crystal	space group	case	functional	remark	result
one Cu adatom on monolayer WS2 stretched biaxially by 1.5%	-	-	transition-state theory on rev-vdW-DF2 with r²SCAN+rVV10's prefactor	the same calculation in r2SCAN+rVV10 missed its lab check on barriers; only a scale, as the barrier is under 3 kT	hopping rate per path in the easiest direction at 400 °C 2.4e+11 s⁻¹
decomposition of chemisorbed or physisorbed CHCCHCC to surface-bound CCCHCC and H on Al/Ru-terminated RuAl(110)	-	-	harmonic transition-state theory on optB88-vdW//rev-vdW-DF2	the same calculation in rev-vdW-DF2 missed its lab check on barriers	log10 of the forward rate coefficient in s⁻¹ at 200 °C 4.3; log10 of the forward rate coefficient in s⁻¹ at 300 °C 5.9; log10 of the forward rate coefficient in s⁻¹ at 400 °C 7.0; 300 °C reverse rate constant per site at unit coverages, log10(k/s⁻¹) 7.6
beta-Ga2O3	C2/m	Ca on Ga's site next to In on Ga's site, charge 0, spin 1/2, on the Ga site with 6 O at a mean 2.00 Å and the Ga site with 6 O at a mean 2.00 Å, about C1 symmetry, nucleus: Ga with 6 O at 1.94 to 2.08 Å, 4.39 Å from the atom with the most spin	HSE06	the isotropic part lacks core polarization	principal value of A(⁶⁹Ga) closest to zero -7.43 MHz; intermediate-magnitude principal value of the ⁶⁹Ga hyperfine tensor -9.52 MHz; ⁶⁹Ga principal hyperfine coupling constant (largest in magnitude) -9.79 MHz
isolated Ru adatom on Ag(111) under 1.5% biaxial tensile strain	-	-	r²SCAN+rVV10	not checked against measurements	lowest hopping diffusion barrier 0.043 eV
diamond cubic silicon	-	point defect K_Si, 1×10²⁰ cm⁻³ neutral defects, each with 1 unpaired electron and potassium relaxed off-center, at 300 K in the relaxation time approximation	r²SCAN + T-matrix and Boltzmann transport	this method missed its lab check; leaves out scattering by the defect's spin or reorientation; rough, as an atom is too loosely held to be harmonic	frequency below which phonons carry 50% of the heat 1.0 THz; Λ_ph at 50% cumulative κ_ph 1800 nm
4H-silicon carbide	P6_3mc, No. 186	defect pair of substitutional vanadium on the Si site and a vacant C site, 4H polytype, charge +2, spin 1/2, on the hexagonal site of C and the quasi-cubic site of Si, about Cs symmetry, nucleus: C with 4 Si at 1.86 to 1.97 Å, 2.85 Å from the atom with the most spin	DD-PBE0 on HSE06 geometries	-	isotropic HFCC for ¹³C 11.1 MHz; axial component b of the carbon-13 hyperfine tensor (A∥ = a + 2b) 2.85 MHz; net unpaired spin inside the atomic Voronoi polyhedron 0.021 electrons
non-crystalline As2Se3	-	reaction As-Se + HF → As-F + H-Se of one molecule with one As-Se bond, scission of a representative 2.41 Å bond, with 3 Se around the attacked arsenic and 2 As subtending 94° at the leaving selenium	r²SCAN+rVV10	this method missed its lab check on reaction energies; a learned potential made the glass	reaction energy ΔE referenced to the isolated molecule and the bare glass, negative if favorable 0.43 eV
diamond-cubic Ge	Fd-3m	Bi on Ge's site next to C on Ge's site, at the measured lattice, charge 0, spin 1/2, about C3v symmetry, nucleus: Ge with 4 Ge at 2.45 Å, 8.37 Å from the atom with the most spin, mean of 3 alike	PBEsol on HSE06 geometries	the isotropic part lacks core polarization	isotropic component of the germanium-73 hyperfine tensor -12.5 MHz; ⁷³Ge axial hyperfine parameter b (defined by A∥ = a + 2b) -0.45 MHz
zirconium disilicide	Cmcm, No. 63	dissolved Li, element-rich limits at μ_i = μ_i(pure element) or where a vacancy formation energy reaches zero, other compounds neglected	PBEsol on r²SCAN geometries	the same calculation in r2SCAN missed its lab check	equilibrium activation energy for diffusion by the Si vacancy mechanism, relative to its most stable site (Zr-rich limit) 1.37 eV; Q (V_Si mechanism, equilibrium, Si-rich, from the most stable site) 2.80 eV
zinc blende Si0.5Ge0.5	-	nearest-neighbor Sn_Ge–Va_Si pair, an ordered alloy, charge -1, spin 1/2, about Cs symmetry, nucleus: Si with 4 Ge at 2.39 to 2.40 Å, 7.14 Å from the atom with the most spin, mean of 2 alike	r²SCAN on HSE06 geometries	sensitive to the k-mesh; the isotropic part lacks core polarization	²⁹Si isotropic hyperfine coupling constant -6.42 MHz; ²⁹Si anisotropic HFCC A_aniso (A∥ = A_iso + 2A_aniso) -1.90 MHz
heavily doped InSb (F-43m) with 6.25% substitution of Sb by N ([N] = 9.0×10²⁰ cm⁻³)	-	periodically repeated neutral impurity, at the pure host's r2SCAN+rVV10 lattice constants, SOC not included	r2SCAN	not checked against measurements; the doped cell's gap is inverted; the doped cell is a semimetal	shift with doping of the lowest-lying state of the split conduction band minimum (CBM) -0.793 eV; unfolding weight of the lowest-energy CBM sublevel 67 %; energy of the second-lowest split conduction-band-edge level in the doped crystal relative to the undoped edge 1.367 eV; spectral weight of the first excited sublevel of the split conduction band minimum (CBM) 27 %
titanium on Ru sites in the RuAl(110) / N-terminated TiN(111) coincidence interface	-	areal solute density 1/1.64 nm⁻², commensurate 13:21 surface cells, θ = 11.3°, ε(TiN) = 1.7%, -1.2%	PBEsol	the same calculation in r2SCAN missed its lab check; an idealized interface, with no sites tried inside the TiN	Rice-Wang change in work of separation per solute atom, solute on the RuAl fracture surface (negative if embrittling) 1.74 eV
tantalum hemicarbide	P-3m1, No. 164	N trapped at a vacancy of C	r2SCAN	not checked against measurements	log₁₀(N_vac/N_host) for a trapped N fraction of 0.5 at T = 100 °C -43.9; log₁₀(N_vac/N_host) for a trapped N fraction of 0.5 at T = 400 °C -24.6; log₁₀(N_vac/N_host) for a trapped N fraction of 0.5 at T = 800 °C -15.6
MoO2I2* → MoO2I* + I* on the Mo/Si-terminated (110) surface of tetragonal MoSi2	-	-	rev-vdW-DF2	it probably has a faster way to split	TS Mo···I distance (bond cleavage) 3.88 angstrom; imaginary frequency of the transition state (magnitude, rigid slab) 17 cm^-1; net adsorbate charge at the transition state from Bader analysis -1.43 e; ΔZPE‡ (forward) 0.00 eV
diamond (Fd-3m) with As on 1.56% of the C sites (2.8×10²¹ cm⁻³)	-	periodic array of neutral dopants, at the undoped r2SCAN lattice, no spin-orbit coupling	HSE06 on r²SCAN geometries	not checked against measurements	free-electron density normalized to the dopant density (n/N_dop) 1; computed energy gap of the pure host crystal 5.295 eV
reaction Hf(CH3OH)(MeCp)2(NH2)* → Hf(MeCp)2(NH2)* + CH3OH* on Hf/N-terminated HfN(100)	-	-	harmonic transition-state theory on optB88-vdW//rev-vdW-DF2	the same calculation in rev-vdW-DF2 missed its lab check on barriers	log10 of the forward rate coefficient in s⁻¹ at 200 °C 7.7; log10 of the forward rate coefficient in s⁻¹ at 300 °C 8.6; log10 of the forward rate coefficient in s⁻¹ at 400 °C 9.3; 300 °C reverse rate constant per site at unit coverages, log10(k/s⁻¹) 5.8
protolytic cleavage of a ligand from TaI5 by (CH3)2NNH2 yielding Ta(CH3N(CH3)NH)I4 and HI in the gas phase	-	-	PBE0-D3(BJ)//ωB97X-D3(BJ)	the same calculation in ωB97M-V missed its lab check on activation energies	TS enthalpy at 298 K relative to separated reactants (singlet pathway, step 2 of 2) -41.9 kJ mol⁻¹
monoclinic zirconia	P2_1/c, No. 14	nearest-neighbor Ge_Zr–Hf_Zr pair, charge -1, spin 1/2, about C1 symmetry, nucleus: Hf with 7 O at 2.04 to 2.27 Å, part of the defect, 3.06 Å from the atom with the most spin	r²SCAN on HSE06 geometries	this charge is never the stable one	net unpaired spin inside the atomic Voronoi polyhedron 0.001 electrons
Si3H8* → SiH3SiH2* + SiH3* on tetragonal WSi2(112) (Si-terminated) with 14.5 Si/nm² preadsorbed	-	supercell area of 1.24 nm²	rev-vdW-DF2	this method missed its lab check on clean surfaces' barriers; the surface itself rearranges; the layer rearranges into a lower form than its reference; an adsorbed state may be short-lived; the search may have missed a lower arrangement of the layer	activation energy from the adsorbed reactant 0.96 eV
fluorinated wurtzite ZnO(10-10) (F coverage 11.9 nm⁻²)	-	surface Zn atom (bonded to O and 2 F, and to N of the adsorbate; 0.2 Å below the adsorbate-free surface's top heavy atom) beside intact adsorbed SiMe2(NMe2)2, adsorption density 0.75 nm⁻²	r²SCAN ΔSCF on r²SCAN+rVV10 geometries	its lab check passed, but had no case like this; the surface is metastable, as it has a lower form; a bond of the surface opens	ΔE_B(Zn 2p3/2) relative to the substrate line -0.05 eV; initial-state contribution to the substrate-referenced zinc 2p3/2 binding-energy shift -0.58 eV; core-hole screening contribution to the Zn 2p3/2 BE shift relative to the substrate signal 0.53 eV
amorphous indium gallium zinc oxide with an atomic ratio of In:Ga:Zn = 3:1:1	-	O atom (bonded to 3 In and 1 Zn; 2.59 Å from the defect) at interstitial H (charge +1; as a hydroxyl; nearest metals In at 2.4 Å, Zn at 2.6 Å, In at 2.6 Å, In at 2.9 Å and Ga at 3.0 Å)	r2SCAN	not checked against measurements; a learned potential made the glass; without the cell's charged background, about 0.2 eV higher per unit of positive charge; with the core hole its sign may differ	initial-state ΔBE(O 1s) vs. the O mean in the defect-free film -0.10 eV; O 1s BE shift (initial state only, same atom, defective minus pristine) 0.05 eV
gas-phase formation of GeCl3OCH(CH3)2 and HCl from GeCl4 and CH3CH(CH3)OH by protonolysis	-	-	PBE0-D3(BJ)//ωB97X-D3(BJ)	-	Δ_rH(298 K) 18.2 kJ mol⁻¹
Si vacancy near the interface of SiO2 on the polar faces of 4H-SiC (model 3)	-	5.8 Å into the 4H-SiC from interface 1, the Si face, (0001), of 4H-SiC against SiO2, at a site bonded to 4 C, Fermi level at the VBM of 4H-SiC, against Si	HSE06	one site in one model; the defect moves or rebonds away from this site; includes a wider rearrangement of the stack; not checked against measurements	formation energy for a defect charge of +1 5.11 eV
Hf0.5Zr0.5O2:Er (Pca2₁, 6.25% cation-site substitution, 1.56% of O sites vacant for charge balance)	-	Hf15Zr15Er2O63 SQS (one configuration), (111) film strained biaxially by 0%, collective polarization reversal, anions crossing the cation planes, Pbcm-mediated	LDA	the same calculation in r2SCAN+rVV10 missed its lab check; real films switch at far lower fields	homogeneous-switching coercive field from the path's steepest slope, forward 18.8 MV/cm; E_c,int from the path's maximum slope, backward direction 17.4 MV/cm
pristine TiN(100)	-	surface Ti atom (bonded to 5 N, and to Cl of the adsorbate; 0.1 Å below the adsorbate-free surface's top heavy atom; one of 3 alike) beside the adsorbed product of the step AlCl3 → AlCl2* + Cl*, adsorption density 0.86 nm⁻²	r²SCAN ΔSCF on r²SCAN+rVV10 geometries	its lab check passed, but had no case like this; its calibration, in a metal, may not carry over; the product may have lower forms	binding energy of the Ti 2p3/2 photoemission line (zero at the Fermi level, calibrated using one measured line) 454.90 eV
amorphous InGaO_x (In/Ga = 2/1)	-	O atom (bonded to 3 In and 1 Ga; 3.55 Å from the defect) at an O vacancy (charge 0; the missing O was bonded to 2 In and 1 Ga; nearest metals Ga at 1.6 Å, In at 1.9 Å, In at 2.6 Å, Ga at 3.1 Å and In at 3.6 Å)	LAK on r²SCAN geometries	such values missed their lab check; a learned potential made the glass	C_Q(¹⁷O) -2.01 MHz
MeCp-precovered Ru(0001) (1.9 ligands/nm²) with adsorbed N2	-	supercell area of 1.59 nm²	rev-vdW-DF2	this method missed its lab check on clean surfaces; the clean surface's cell may differ in width	coverage-induced change in adsorption energy from the clean surface (positive if weaker) -0.09 eV
polar orthorhombic hafnium oxide	Pca2_1, No. 29	nearest-neighbor Al_Hf–Y_Hf pair, charge -1, spin 1/2, about C1 symmetry, nucleus: Al with 6 O at 1.90 to 2.04 Å, part of the defect, 1.9 Å from the atom with the most spin	PBEsol on HSE06 geometries	this charge is never the stable one; the electron may be partly the host's own; the isotropic part lacks core polarization	²⁷Al isotropic hyperfine coupling constant -24.5 MHz; axial part b of the aluminum-27 hyperfine interaction (A∥ = A_iso + 2b) 0.80 MHz
one adsorbed Bi atom on an Cu(110) substrate	-	-	transition-state theory on r²SCAN+rVV10	this method missed its lab check on barriers	hopping rate per path in the easiest direction at 25 °C 1.9e+07 s⁻¹; hopping rate per path in the easiest direction at 100 °C 1.7e+08 s⁻¹; hopping rate per path in the easiest direction at 250 °C 2.2e+09 s⁻¹; hopping rate per path in the easiest direction at 400 °C 9e+09 s⁻¹
a shorted capacitor of polar (Pca21) Hf0.5Zr0.5O2 (001) between W(110) electrodes	-	8 cation planes thick, ordered alloy, bcc W strained to fit the film, abrupt single-domain model, polarization counted from cubic fluorite, with Ta in place of the metal of the electrode's first plane at its top interface	PBEsol on r²SCAN+rVV10 geometries	not checked against measurements	difference in electron barrier height averaged over both contacts (upward minus downward polarisation) -0.22 eV; energy asymmetry between the polar states, E(P_up) − E(P_down) 0.55 J m⁻²
second transition state in the aqueous cleavage of the Si-O bond of Si(NH2)3-OSiH3 (a cluster model of silicon oxynitride) by water (helped by NH3)	-	3 further explicit waters, etchant at 1 mol/L, associative path; at this point: H transfer	ωB97M-V/SMD//B3LYP-D4	-	bond order (Wiberg) of the Si–O linkage to the departing fragment 0.52; charge of the central Si in Knizia's intrinsic atomic orbital scheme 1.75 e; IAO partial charge of the leaving oxygen atom -1.04 e
ordered Hf0.5Zr0.5O2	Pc, No. 7	nearest-neighbor Al_Hf–H_i pair, polar orthorhombic phase, Hf and Zr in alternate (001) planes, charge +1, spin 1/2, about C1 symmetry, nucleus: O with 1 H at 0.98 Å, 1 Al at 1.94 Å, 1 Zr at 2.43 Å and 1 Hf at 2.59 Å, 2.48 Å from the atom with the most spin	HSE06	a lower, rearranged state exists	¹⁷O isotropic hyperfine coupling constant -23.1 MHz; ¹⁷O anisotropic HFCC A_aniso (A∥ = A_iso + 2A_aniso) -11.5 MHz; ¹⁷O quadrupole coupling constant -4.80 MHz; EFG asymmetry (V_xx − V_yy)/V_zz 0.81; net unpaired spin inside the atomic Voronoi polyhedron 0.059 electrons; integrated s spin density inside the atomic PAW sphere 0.003 electrons